Sr2ZnMoO6 (Fm-3m), +1% uniaxial strain along [001] / GGA-PBE / energy relative to the unstrained cell: 0.451 meV/atom / uniaxial stress, positive in tension: 1.306 GPa
SrCaTiSnO6 (I-4), -1.5% biaxial strain parallel to (100) / GGA-PBE / energy relative to the unstrained cell: 5.951 meV/atom / mean in-plane stress, positive in tension: -4.975 GPa
BaCaAl7Ga (P2), +1% biaxial strain parallel to (010) / SevenNet-l3i5 (machine-learned potential) / energy relative to the unstrained cell: 0.976 meV/atom / mean in-plane stress, positive in tension: 0.688 GPa
zinc silicon nitride (R3m), +2.4% biaxial strain parallel to (0001) / LDA / energy relative to the unstrained cell: 15.26 meV/atom / mean in-plane stress, positive in tension: 9.600 GPa
4H-Ge (P63/mmc), +1.2% biaxial strain in the (0001) plane / GGA-PBE / energy relative to the unstrained cell: 2.806 meV/atom / mean in-plane stress, positive in tension: 1.593 GPa
MoFe2Al (I4/mmm), +0.75% biaxial strain in the (001) plane / EAM (force field) (remark: doubtful) / energy relative to the unstrained cell: 0.795 meV/atom / mean in-plane stress, positive in tension: 1.237 GPa
ScInSi2O7 (C2), +2% uniaxial strain along [010] / MACE-MPA-0 (machine-learned potential) / energy relative to the unstrained cell: 2.108 meV/atom / uniaxial stress, positive in tension: 2.805 GPa
cubic SrTiO3 (Pm-3m), +1% uniaxial strain along [110] / rSCAN / energy relative to the unstrained cell: 0.953 meV/atom / uniaxial stress, positive in tension: 2.970 GPa
Ge2SiN4 (Cc), under +1.12% shear between [010] and [001] / GGA-PBEsol / energy relative to the unstrained cell: 0.396 meV/atom / shear stress: 1.082 GPa
Ge3Si (P-3m1), uniaxial strain ε = +0.8% along [0001] / GGA-PBE / energy relative to the unstrained cell: 0.653 meV/atom / uniaxial stress, positive in tension: 1.181 GPa
MoIrGe2 (P21), -0.8% biaxial strain parallel to (001) / MACE-MPA-0 (machine-learned potential) / energy relative to the unstrained cell: 1.127 meV/atom / mean in-plane stress, positive in tension: -1.482 GPa
MnP-type nickel monogermanide, under +4.5% shear between [100] and [010] / PET-MAD-S 1.6 (machine-learned potential) / energy relative to the unstrained cell: 9.009 meV/atom / shear stress: 4.829 GPa